ordered BeTe0.5Se0.5 [#65]; LDA; bulk modulus K 66 GPa
Ru4NiPdAl4 [#38]; GGA-PBEsol; formation energy per atom -0.41 eV/atom
TiV2 [#227]; LDA; D(E) averaged from about 0.2 eV below to about 0.2 eV above E_F 2.657 states/eV per atom
P2Se3 [#164]; rev-vdW-DF2; formation energy per atom 0.04 eV/atom
W2IrPt [#139]; r²SCAN+SOC; D(E) averaged from about 0.2 eV below to about 0.2 eV above E_F 0.545 states/eV per atom; avg. Fermi velocity v_F 5.130 10⁵ m/s; ΔE relative to Pmm2 43.69 meV atom⁻¹
ordered Sr0.5Ca0.5TiO3 [#146]; r²SCAN+D3(BJ)-ATM; formation energy per atom -3.40 eV/atom
MgHfGa2 [#123]; HSE; D(E) averaged from about 0.2 eV below to about 0.2 eV above E_F 0.289 states/eV per atom; avg. Fermi velocity v_F 7.904 10⁵ m/s
BaSrBeAs2 [#36]; HSE12s+SOC; theoretical band gap E_g 0.23 eV
ordered Sn0.1Ge0.2Si0.7 [#160]; r²SCAN; cell volume per atom 22.0 Å^3/atom
MoP2 [#227]; GGA-PBEsol; D(E) averaged from about 0.2 eV below to about 0.2 eV above E_F 0.755 states/eV per atom; c11 51.98 GPa; c12 48.69 GPa; c44 -1.85 GPa
orthorhombic SiS2 [Ibam]; rSCAN; theoretical E_g^dir 3.456 eV
AlGaSSe2 [#9]; r²SCAN; calculated density 3.462 g/cm³; nearest-neighbor distance averaged over all atoms 2.297 Å; a-axis lattice constant 9.899 Å; unit cell dimension b 9.880 Å; cell parameter along the c axis 7.486 Å; lattice parameter β (conventional cell) 131.3 °
Cs3Ag3Sb2 [R-3m]; LDA; formation energy per atom -0.34 eV/atom
LiLuC2O6 [#148]; WC; formation energy per atom -2.19 eV/atom
Rb2Ra2SO2 [#12]; r²SCAN+D4; formation energy per atom -1.88 eV/atom
ordered Mg0.25Cd0.25Zn0.5S [#121], +0.75% uniaxial strain parallel to [110]; GGA-PBEsol; strain energy 0.262 meV atom⁻¹; uniaxial stress σ (positive in tension) 0.525 GPa